Au1 Ba1 Sc1(101) slab (P4/nmm, #129), film thickness 12.1 Å | BEEF-vdW | calculated band-gap energy: 0.00 eV
Al1 H6 Li1 Rb2(110) slab (Fm-3m, #225), film thickness 5.6 Å | hybrid DFT (HSE06) | calculated band-gap energy: 3.09 eV